compound & space group & system & theory & remark & result \\
\hline
Pb4MgS5 & R-3m & at 2 GPa & PET-MAD-S 1.6 (machine-learned potential) & without LO-TO splitting & highest-frequency Γ mode without LO–TO splitting 311 cm-1 \\
ordered Mg$_{0.25}$Hg$_{0.125}$Zn$_{0.625}$Te & P3m1, no. 156 & - & DFT (PBEsol) & - & harmonic mean of the directional hole effective masses 0.233 m_e; Hill shear modulus 17.69 GPa; E$_{VRH}$ 46.87 GPa; c$_{11}$ 69.81 GPa; c$_{12}$ 33.15 GPa \\